Computed values

Crystal	Symmetry	System	Theory	Lowest optical phonon frequency at Γ (imaginary shown as negative) [cm^-1]
RbKAuSb (rubidium potassium gold antimonide)	#11	-	PET-OMAD-S (machine-learned potential)	25.22
ScBiS3 (scandium bismuth sulfide)	#161	under uniaxial strain of +1.6% in the [1-100] direction	DFT-r2SCAN	46.72